Within HSE06 on r²SCAN geometries, a Ga atom (bonded to 5 O at 1.83 to 2.05 Å) in amorphous InGaZnO4 (cooled at 270 K/ps) (defect-free, quenched sample 8) (remark: such values missed their lab check; a learned potential made the glass) is found to have a ⁷¹Ga quadrupole coupling constant (C_Q) of -17.7 MHz.

Within r²SCAN, a Ga atom (bonded to 5 O; 3.61 Å from the defect) at an O vacancy (charge +2; the missing O was bonded to 2 In and 1 Zn; nearest metals In at 2.1 Å, In at 2.4 Å, Zn at 2.7 Å, Ga at 3.1 Å and Zn at 3.4 Å) in a-In–Ga–Zn–O with cation ratio In:Ga:Zn = 2:1:2 (remark: such values missed their lab check; a learned potential made the glass) is found to have a ⁷¹Ga quadrupole coupling constant (C_Q) of -16.6 MHz and a quadrupolar asymmetry of 0.60.